Simulation summary

RPBE predicts that In7GaP6As2 (space group Pm) has an effective mass of electrons of 0.06 m0.
DFT (PBEsol) predicts that Li2TaNbO6 (space group #146) (remark: doubtful) has an effective mass of electrons of 3.42 m0.
DFT (PBEsol) predicts that CdZnNb2S7 (space group #5) (-0.75% (001) biaxial strain) (remark: doubtful) has an effective mass of electrons of 1.26 m0.
GLLB-SC gives 6H-SiC (space group P63mc) (+1% uniaxial strain along [11-20]) (remark: doubtful: the k-points may have missed a band edge, or a crossing of bands) an effective mass of electrons of 0.50 m0. Experimentally, unstrained SiC (6H, P63mc) has an electron mass of 0.61 m_e.
DFT (PBEsol) gives TiSiO4 (space group #216) an effective mass of electrons of 3.62 m0.
mBJ predicts that NaBiSeTe (space group #156) has an effective mass of electrons of 0.41 m0.
DFT (PBE) predicts that InAlO3 (space group #155) (-2.4% (10-10) biaxial strain) has an effective mass of electrons of 0.26 m0.
DFT (PBE) gives Zn2As2O7 (space group #12) (+2.4% (010) biaxial strain) an effective mass of electrons of 0.26 m0.